First-principles data

## PtTe$_{2}$, 2D sheet
rSCAN results
electron affinity: 4.15 eV

## CdZnSeTe(11$\bar{2}$0) surface (space group R3m), 15.3 Å thick layer
revPBE+D3 results
remark: doubtful: it includes the strain energy of another functional's geometry
surface energy: 0.48 J/m²

## ZrTi$_{2}$SnS$_{8}$ (space group Pm), 2D sheet, 1L
PBE+D3(BJ) results
energy of formation: -1.14 eV per atom

## Si$_{2}$CGe(010) surface (space group Cm), 3.4 Å thick layer
DFT (LDA) results
remark: doubtful: it includes the strain energy of another functional's geometry
surface energy: 1.00 J/m²

## rock-salt RbBr (space group Fm-3m), (001) surface, 10.2 Å film
DFT (LDA) results
surface energy: 0.19 J/m²

## LiNbO2 (space group P63/mmc), neutral Li-on-Nb antisite, 32-atom cell, from the pure elements
MACE-MPA-0 (machine-learned potential) results
defect formation energy: 0.25 eV

## beta-RuP$_{4}$ (space group P$\bar{1}$)
PBE0@PBE results
calculated band gap: 2.55 eV
experiment: band gap 0.64 eV (h, triclinic, powder, 400 to 550 K, thermal gap, twice the resistivity activation energy, resistivity vs temperature)

## Pb$_{2}$SSe(11$\bar{2}$0) surface (space group R$\bar{3}$m), 4.2 Å thick layer
LAK results
electron affinity: 2.96 eV

## rutile-type IrO$_{2}$(100) surface, 11.4 Å thick layer
DFT (LDA) results
density of states within about 0.2 eV of the Fermi level: 0.755 states/eV per atom

## R-Nb$_{2}$O$_{5}$(100) surface, 19.4 Å thick layer
revPBE results
electron affinity: 4.27 eV
experiment: Nb2O5 (phase not stated): electron affinity 4.33 eV

## LiCa$_{2}$Tl (space group Fm$\bar{3}$m)
DFT-r2SCAN results
density of states within about 0.4 eV of the Fermi level: 0.446 states/eV per atom

## K$_{2}$PbP$_{3}$ (space group R$\bar{3}$m)
PET-OMat-S (machine-learned potential) results
remark: doubtful: the cell and its end members may not have kept one structure
energy of mixing from KPb2 and KP2 in the Fd-3m structure: 36.50 meV/atom